Simulation summary

HSE06 gives the iron interstitial (Fe_{i}) in Si (charge +1, spin 3/2, about C3v symmetry, nucleus: Si with 4 Si at 2.33 to 2.39 Å and 1 Fe at 2.47 Å, 2.47 Å from the atom with the most spin) (remark: the isotropic part lacks core polarization) a ²⁹Si HFC Axx (principal value of smallest magnitude) of 4.12 MHz, a ²⁹Si principal hyperfine coupling constant (intermediate in magnitude) of 4.12 MHz and a ²⁹Si HF tensor principal value Aii (largest in magnitude) of 7.02 MHz.